DFT results

formula & symmetry & system & functional & remark & result \\
\hline
α-cristobalite SiO2(101) with 4.9 single silanols per nm² & - & band of the Si-O stretch of OH bonded to Si (2 modes per cell) at the reacting site after the step Hf-O-H* + InMe3 → Hf-O-InMe2* + CH4 (earlier: HfCl4 binds at O-H and loses Cl as HCl, then H2O replaces the grafted group's Cl with OH, releasing HCl (three times)), 1.6 nm² cell & r2SCAN+rVV10 & the product may have lower forms & average length of the stretching bonds 1.614 angstrom; interatomic force constant along the bond axis, from the Cartesian Hessian 28.1 eV/Å²; participation of the named motion in the band 78 % \\
Tb-substituted polar orthorhombic HfO$_{2}$ with Tb on 12.5% of cation sites and 3.12% of the O sites vacant to compensate it & - & stress-free, one quasi-random Hf28Tb4O62 cell, uniform polarization reversal through the tetragonal structure & DFT-PBEsol & the same calculation in r2SCAN+rVV10 missed its lab check; real films switch at far lower fields & E$_{c}$,int from the path's maximum slope, forward direction 9.0 MV/cm; E$_{c}$,int from the path's maximum slope, backward direction 2.3 MV/cm \\
low-density a-InGaZnO$_{4}$ model with ρ = 4.75 g·cm⁻³ & - & O atom (bonded to 2 Ga and 1 Zn; to 1 Ga and 2 Zn without the defect; 2.46 Å from the defect) at an O vacancy holding one H (charge +1; as H on metal; the missing O was bonded to 2 In and 1 Ga; nearest metals Ga at 1.7 Å, In at 2.2 Å, In at 2.3 Å, Ga at 3.0 Å and Zn at 3.1 Å) & DFT-r2SCAN & such values missed their lab check; a learned potential made the glass; the sign means little, as η is near 1 & electric quadrupole coupling constant C_Q of the O-17 nucleus -4.55 MHz; EFG asymmetry parameter η 0.96 \\
hydroxylated m-HfO$_{2}$($\bar{1}$11) (2.3 terminal OH nm⁻², 2.3 bridging OH nm⁻²) & - & reaction O-ZrCl3* + H2O → O-ZrCl2(OH)* + HCl (co-reactant's ligand exchange; following O-H* + ZrCl4 → O-ZrCl3* + HCl; the grafted Zr is bonded to two O and one OH of the surface), 1.31 nm² cell & r2SCAN+rVV10 & - & ΔZPE (adsorbed reactants → transition state) -0.15 eV; ΔZPE‡ relative to the separated reactants -0.04 eV; zero-point vibrational energy (ZPVE) correction to the adsorption energy prior to reaction 0.11 eV; ΔZPVE from isolated reactants to isolated products -0.09 eV \\
reaction CH3* → CH2* + H* on Ru/Si-terminated CsCl-type RuSi(110) precovered with 8.2 CH3 per nm² & - & 0.97 nm² cell & harmonic transition-state theory on optB88-vdW//rev-vdW-DF2 & the same calculation in rev-vdW-DF2 missed its lab check on clean surfaces' barriers; the surface itself rearranges; the layer rearranges into a higher form than its reference, and a lower one may exist & log10 of the rate constant of the forward reaction in s⁻¹ at 200 °C 9.7; log10 of the rate constant of the forward reaction in s⁻¹ at 300 °C 10.3; log10 of the rate constant of the forward reaction in s⁻¹ at 400 °C 10.6; base-10 logarithm of the per-site reverse rate constant in s⁻¹ at 300 °C and unit coverages 9.0 \\
N$_{6}$Ta$_{5}$ & P6$_{3}$/mcm, No. 193 & carbon hopping between interstitial positions, at rest C takes a site of N and pushes that atom out & r2SCAN+rVV10 on rescaled r2SCAN geometries & not checked against measurements; the real crystal is probably full of vacancies, unlike this ideal one & E$_{m}$ in the (001) plane (w/o ZPE) 3.23 eV; diffusion barrier in the (001) plane with r2SCAN zero-point correction 3.19 eV \\
uncoated RuAl(110) substrate & - & ordered monolayer of the phosphonic acid C12H27O3P (R-PO(OH)2 → RPO3H* + ½ H2, R = dodecyl) & BEEF-vdW on rev-vdW-DF2 geometries & not checked against measurements; r2SCAN+rVV10's magnetism here may be an artefact; a small difference, which magnifies errors & ΔE per added molecule (3.19 → 3.99 molecules/nm², ΔE < 0 favorable) -2.4 eV \\
amorphous multicomponent oxide with In, Ga and Zn cations in a mole ratio of 2:1:1 & - & O atom (bonded to 3 In and 1 Zn at 1.95 to 2.22 Å), defect-free, quenched sample 8 & DFT-r2SCAN & such values missed their lab check; a learned potential made the glass & electric quadrupole coupling constant C_Q of the O-17 nucleus -3.02 MHz; EFG asymmetry parameter η 0.71 \\
O$_{3}$(ads) → O$_{2}$(ads) + O(ads) on Ir(111) at a CO precoverage of 7.8 nm⁻² & - & 1.03 nm² cell & r2SCAN+rVV10//rev-vdW-DF2 & not checked against measurements; the layer rearranges into a higher form than its reference, and a lower one may exist; an adsorbed state may be short-lived; it may split as it lands & reaction energy with each species adsorbed separately -2.13 eV \\
a-Si$_{3}$N$_{4}$ surface (4.3 NH$_{2}$ nm⁻², 4.3 NH nm⁻²) & - & band of the Hf-Cl stretch of Cl bonded to Hf (mixed with the Hf-N stretch of NH2 bonded to Hf and Si; one mode per cell) at the reacting site after the step N-H* + HfCl4 → N-HfCl3* + HCl, 1.2 nm² cell & r2SCAN+rVV10 & one small patch, and a learned potential made the glass; the product may have lower forms; less sure, as it couples to atoms that were held & participation of the named motion in the band 48 % \\
H2 adsorbed on bare Pd(111) & - & coverage 0.95 per nm², reacted: split into 2 × H (on Pd), 1 H-H bond opened & r2SCAN+rVV10 & this method missed its lab check; other products may be lower & reaction energy for chemisorption from the gas, with reaction at the surface (negative = exothermic) -1.38 eV \\
amorphous indium gallium oxide with an atomic In:Ga ratio of 3:1 & - & H atom (neighbours Ga at 1.68 Å (which has 4 O), In at 1.88 Å (4 O); nearest O at 2.43 and 2.44 Å) at an O vacancy with one H 3.4 Å away (charge 0; as H on metal; the missing O was bonded to 2 In and 1 Ga; the metals nearest to the vacant site are In at 2.0 Å, In at 2.1 Å, In at 3.4 Å, In at 3.5 Å and In at 3.7 Å) & DFT-r2SCAN & not checked against measurements; a learned potential made the glass; this form is never the stable one in HSE06 & one-third of the trace of the ¹H hyperfine tensor 12.1 MHz; ¹H hyperfine interaction along the principal axis of weakest coupling 10.8 MHz; intermediate-magnitude principal value of the ¹H hyperfine tensor 11.0 MHz; principal value of A(¹H) with the largest magnitude 14.6 MHz \\
formerly bare c-TaN(100) after exchanging 5.2 N per nm² for Cl at 3 Cl per N & - & reaction N(surface) + 3 HCl(g) → 3 Cl(surface) + NH3(g), 0.77 nm² cell & r2SCAN+rVV10 & not checked against measurements; a rebuilt layer, which a real surface needn't reach; r2SCAN+rVV10's magnetism here may be an artefact; the slab may be too thin; the starting surface has a lower form & average reaction energy from zero to this coverage -3.34 eV; mean reaction energy between 2.6 nm⁻² and this coverage -1.98 eV \\
La transport along the Σ11 (113)/[1$\bar{1}$0] symmetric tilt grain boundary in face-centred cubic Rh & - & - & RPBE & the same calculation in r2SCAN missed its lab check & E$_{seg}$ relative to the most stable bulk Rh site (negative = bound) -1.59 eV \\
Cu & Fm$\bar{3}$m, No. 225 & cleavage through a sheet of Ga on Cu sites in the (100) plane, 3.92 Ga per nm² or 1 per 4 primitive cells of the plane, neutral cell, cut between atomic planes 1.79 Å apart & RPBE on rescaled r2SCAN geometries & the same calculation in r2SCAN missed its lab check & E$_{seg}$ per Ga atom (bulk → relaxed cleavage surface, negative values weaken cohesion) -0.34 eV; relaxed (W$_{sep}$ − W$_{sep}$,pure)/W$_{sep}$,pure -8.1 % \\
Al$_{2}$Cu & I4/mcm, No. 140 & randomly placed Zn atoms on Al sites, 24.8 per 100 lattice sites, or 37% of the Al sites & r2SCAN on PBEsol geometries & - & DOS at E$_{F}$ 0.32 states/(eV atom) \\